Simulation summary

| compound | system | theory | remark | net per-cycle Mo growth at 100 °C [atoms/nm²] | net per-cycle Mo growth at 200 °C [atoms/nm²] | net per-cycle Mo growth at 300 °C [atoms/nm²] | net per-cycle Mo growth at 400 °C [atoms/nm²] |
|---|---|---|---|---|---|---|---|
| AB-type thermal ALD of Mo on Mo(110) (A = Mo(CH2CHCH2)Cp(CO)2, B = (CH3)2NNH2) | doses: 10 Pa for 2 s then 100 Pa for 10 s, with 5 s purges | a mean-field microkinetic model on rev-vdW-DF2 (worse than guessing on published processes) | this model missed its lab check; the precursor already loosens a ligand as it lands; the model has no sink for the precursor's carbon, so any that stays limits growth; no growth of Mo, with solid C favoured; that may be false, as this functional puts deposition too far uphill | 0.00 | 0.00 | 0.00 | 0.00 |